Simulation summary

## orthorhombic Ti$_3$MoIrCu$_5$ (Amm2, No. 38), at p = 8 GPa
vdW-DF-C09 results
density of states within about 0.2 eV of the Fermi energy: 0.700 states/eV per atom

## rhombohedral PtCo$_3$SiS$_2$ (R$\bar{3}$m, No. 166)
GGA-PBE results
density of states within about 0.2 eV of the Fermi energy: 0.724 states/eV per atom
spin polarization around the Fermi energy: 1.61 %
largest local magnetic moment (spin contribution): 0.726 Bohr magnetons

## orthorhombic Ti$_2$PdAu (Pmm2, No. 25), -0.75% [001] uniaxial strain
GGA-PBE results
density of states within about 0.2 eV of the Fermi energy: 1.132 states/eV per atom
Fermi velocity averaged over the Fermi surface: 2.661 10⁵ m/s
ΔE vs. the undeformed cell: 0.479 meV/atom
uniaxial stress (+ tensile, − compressive): -1.347 GPa

## orthorhombic Ti$_3$Al$_5$ (Pmmm, No. 47)
GGA-PBE results
density of states within about 0.2 eV of the Fermi energy: 0.592 states/eV per atom

## tetragonal Zr$_2$Ta$_3$N$_5$ (I4/mmm, No. 139)
GGA-PBEsol results
density of states within about 0.2 eV of the Fermi energy: 0.357 states/eV per atom

## Pb2GeSi (R3m), on the lattice of Sn2GeSi
GGA-PBE results
density of states within about 0.2 eV of the Fermi energy: 0.645 states/eV per atom
Fermi velocity averaged over the Fermi surface: 6.244 10⁵ m/s

## orthorhombic Cu$_3$CSe (Amm2, No. 38), -1.6% [010] uniaxial strain
GGA-PBE results
density of states within about 0.2 eV of the Fermi energy: 0.498 states/eV per atom
ΔE vs. the undeformed cell: 0.455 meV/atom
uniaxial stress (+ tensile, − compressive): -0.653 GPa

## tetragonal MnRu$_3$ (P4/mmm, No. 123), keeping the MnFe$_3$ lattice
GGA-PBEsol results
density of states within about 0.2 eV of the Fermi energy: 1.185 states/eV per atom
Fermi velocity averaged over the Fermi surface: 3.354 10⁵ m/s
spin polarization around the Fermi energy: 17.65 %
largest local magnetic moment (spin contribution): 1.864 Bohr magnetons

## monoclinic Pt$_3$NiGeSi$_3$ (Pm, No. 6), at p = 8 GPa
GGA-PBE results
density of states within about 0.2 eV of the Fermi energy: 0.265 states/eV per atom

## IrCo (C2/m)
GGA-PBEsol results
density of states within about 0.2 eV of the Fermi energy: 1.253 states/eV per atom
Fermi velocity averaged over the Fermi surface: 3.036 10⁵ m/s
spin polarization around the Fermi energy: 2.00 %
largest local magnetic moment (spin contribution): 1.505 Bohr magnetons

## HfTa3C4 (Pm-3m)
r²SCAN results
remark: doubtful
density of states within about 0.2 eV of the Fermi energy: 0.268 states/eV per atom

## orthorhombic AuAg$_3$ (Cmmm, No. 65), +1.2% shear, axes [010] and [100]
LDA results
density of states within about 0.2 eV of the Fermi energy: 0.276 states/eV per atom
ΔE vs. the undeformed cell: 0.363 meV/atom
shearing stress: 0.569 GPa

## cubic Laves phase LaNi$_2$
GGA-PBE results
density of states within about 0.2 eV of the Fermi energy: 0.584 states/eV per atom

## tetragonal strontium disilicide (I4/mmm, No. 139)
GGA-PBE results
density of states within about 0.2 eV of the Fermi energy: 0.430 states/eV per atom
Fermi velocity averaged over the Fermi surface: 5.135 10⁵ m/s
elastic modulus C$_{11}$: 44.82 GPa
elastic modulus C$_{12}$: 17.20 GPa
elastic modulus C$_{13}$: -3.60 GPa
elastic modulus C$_{33}$: 120.2 GPa

## orthorhombic ZrTiNb$_2$Si$_4$ (Pmm2, No. 25)
LDA results
density of states within about 0.2 eV of the Fermi energy: 0.509 states/eV per atom

## orthorhombic NbMo$_5$ (Cmmm, No. 65)
GGA-PBEsol results
density of states within about 0.2 eV of the Fermi energy: 0.547 states/eV per atom